compound & space group & functional & result \\
\hline
BiNiO3 & P-1 & r2SCAN+U & density 8.87 g/cm³; energy above competing phases 26 meV/atom \\
Nb₆Mo₅Ru & Immm & r2SCAN & density 9.53 g/cm³; energy above competing phases -7 meV/atom; cohesive energy 6.26 eV/atom; states at Fermi level 0.55 per eV per atom \\